Calculated properties

orthorhombic Sr3NbRu2O9 (space group Cmmm) / revPBE / density of states within about 0.4 eV of the Fermi energy 0.353 states/eV per atom / spin polarisation of the electronic states near the Fermi level -40.93 % / maximum site-projected spin moment 1.023 μB